First-principles data

Compound; Symmetry; System; Theory; Remark; Defect formation energy [eV]
InAl2PSb2; P3m1; neutral Al-on-Sb antisite (next to 1 Al and 3 In), 54-atom cell, from the pure elements; PBEsol; -; 1.1
Pt4Zr3Si4; #71; neutral point defect Pt_i, 33-atom supercell, referenced to the pure elements; PET-MAD-S 1.6 (machine-learned potential); -; 1.8
MnCs2Se2; #72; neutral point defect Se_i, 30-atom supercell, referenced to the pure elements; LDA; "not the ground state; doubtful: it includes the strain energy of another functional's geometry"; 0.1
MnLiSb; #129; neutral point defect H_i, 24-atom supercell, referenced to the pure elements; r2SCAN; -; 0.8
In3CuAs2Se2; #115; neutral point defect As_Cu, 32-atom supercell, referenced to the pure elements; r2SCAN; -; 3.1
VMnAl2; P4/mmm; neutral Mn-on-V antisite, 32-atom cell, from the pure elements; r²SCAN+rVV10; doubtful: it includes the strain energy of another functional's geometry; 0.1
NiHfGe; #216; neutral point defect V_Ge, 24-atom supercell, referenced to the pure elements; LDA; doubtful: it includes the strain energy of another functional's geometry; 4.8
Zr2PdAu; P4/mmm; neutral Au-on-Pd antisite, 32-atom cell, from the pure elements; SevenNet-l3i5 (machine-learned potential); -; 0.2